Calculations on SrCaBiI (R-3m) with r2SCAN shifted to the HSE06 gap with spin–orbit coupling yield a long-wavelength index of refraction of 2.46, an optical dielectric constant of 6.03, a RI at 589 nm of 2.95, a birefringence in the long-wavelength limit of 0.055, an optical anisotropy Δn (589 nm) of 0.221 and an energy at which direct absorption first reaches 1 per micrometre of 2.19 eV. Calculations on Li2TcF7 (C2/c) with r2SCAN shifted to the HSE06 gap yield a long-wavelength index of refraction of 1.59, an optical dielectric constant of 2.52, a RI at 589 nm of 1.61, a birefringence in the long-wavelength limit of 0.068, an optical anisotropy Δn (589 nm) of 0.072 and an Abbe value of 38. Calculations on Ac2ClF5 (Immm) with r2SCAN shifted to the HSE06 gap yield a long-wavelength index of refraction of 1.62, an optical dielectric constant of 2.61, a RI at 589 nm of 1.63, a birefringence in the long-wavelength limit of 0.037, an optical anisotropy Δn (589 nm) of 0.040 and an Abbe value of 69. Calculations on Ba2GeF8 (C2/m) with r2SCAN shifted to the HSE06 gap yield a long-wavelength index of refraction of 1.50, an optical dielectric constant of 2.25, a RI at 589 nm of 1.51, a birefringence in the long-wavelength limit of 0.015, an optical anisotropy Δn (589 nm) of 0.015 and an Abbe value of 98.